DFT results

crystal & theory & remark & reaction barrier measured from the adsorbed reactant [eV] \\
\hline
the reaction Mo(EtCp)2* → Mo(cyclo[C(CH2CH2)CHCHCHCH])(EtCp)* + H* on Mo(110) & r²SCAN+rVV10//rev-vdW-DF2 & the same calculation in rev-vdW-DF2 missed its lab check & 0.80 \\